Crystal & Symmetry & Case & Theory & Remark & Magnetic moment per atom [Bohr magnetons per atom] \\
\hline
Ti5Ga3 & I4/mcm & (101) surface, 8.9 Å film & GGA-PBEsol & - & 0.20 \\
Ir4Co5 & I4/mmm & (110) surface, 11.0 Å film & r²SCAN+rVV10 & - & 1.27 \\
Cr2CO & Cmcm & - & HSE06 hybrid DFT & - & 1.30 \\
Rb2NaMnO4 & P21/m & (010) surface, 14.9 Å film & HSEsol & - & 0.25 \\
CoPt2Pd2 & I4/mmm & (110) face, 7.6 Å thick film & AM05 & - & 0.61 \\
TiCr2Te5S & Cm & - & HISS & - & 0.60 \\
Fe3Ga2 & R-3m & - & r2SCAN meta-GGA & - & 1.30 \\
MoMnGaC & P-3m1 & (11-20) face, 7.4 Å thick film & DFT-LDA & - & 0.60 \\
BaMnPtO6 & P312 & - & LDA+U & - & 0.12 \\
NiTeO4 & Imma & (110) surface, 8.5 Å film & r2SCAN meta-GGA & not the ground state & 0.17 \\
FeCoPtNi & R3m & (11-20) face, 6.5 Å thick film & r2SCAN meta-GGA & - & 1.56 \\
Fe3Ni2 & Pmna & (100) face, 4.0 Å thick film & r2SCAN meta-GGA & - & 2.03 \\